{"compound": "Sr2CaMoO6", "space_group": "C2/m", "method": "r²SCAN", "shear elastic modulus [GPa]": 52.6, "Young modulus [GPa]": 138, "lateral contraction ratio ν": 0.32, "ρ_calc [g cm⁻³]": 4.89, "bulk modulus [GPa]": 124, "elastic anisotropy (universal index)": 0.84}
{"compound": "Br4I2PaTl2", "space_group": "C2/m, monoclinic", "method": "r²SCAN+rVV10", "energy above the hull (EAH) [meV/atom]": 16, "cohesive energy per atom [eV per atom]": 3.52, "ρ_calc [g cm⁻³]": 6.00, "heat of formation with spin-orbit effects included [eV per atom]": -1.205}
{"compound": "Ca4Fe9O17", "space_group": "P1", "method": "HSE", "theoretical band gap [eV]": 0.67}
{"compound": "MgCd2NpO6", "space_group": "P21/c", "method": "r²SCAN", "absolute local spin moment on Np including SOC [Bohr magnetons]": 0.94, "total spin magnetization with SOC [μB per formula unit]": 0.95}
{"compound": "MoO2 (molybdenum dioxide)", "space_group": "R3m, rhombohedral", "method": "r²SCAN+U+rVV10", "pressure coefficient of the band gap dE_g/dP [meV/GPa]": -10.8, "theoretical hydrostatic deformation potential of the gap (dE_g/dlnV) [eV]": 0.59, "theoretical slope of the minimum direct gap vs. ln(V/V_0) [eV]": 1.41, "bulk modulus [GPa]": 54.3}
{"compound": "PdSbZr", "space_group": "Pnma, orthorhombic", "method": "r²SCAN", "maximum ρλ over the transport axes [×10⁻¹⁶ Ω m²]": 39.5}
{"compound": "olivine-type GeMg2Se4", "method": "r²SCAN", "B_0 [GPa]": 48}
{"compound": "β-lithium vanadyl arsenate", "method": "r²SCAN+U", "shortest V–O bond length [Å]": 1.64, "shortest As–O bond length [Å]": 1.67, "shortest Li–O bond length [Å]": 2.01}
{"compound": "Cu3Ni2Zn3", "space_group": "Pmmm, orthorhombic", "method": "r²SCAN", "formation energy from the elements [eV per atom]": -0.14}
{"compound": "Ca2Mo3O8", "space_group": "P-1, triclinic", "method": "r²SCAN+U", "shortest Mo–O bond length [Å]": 1.92, "shortest Ca–O bond length [Å]": 2.32}
{"compound": "RbGaBiH", "space_group": "P3m1", "method": "r²SCAN+rVV10", "electron effective mass [mₑ]": 0.02}
{"compound": "AlCuF6Ni", "space_group": "P-31c, trigonal", "method": "r²SCAN+U", "B_0 [GPa]": 71}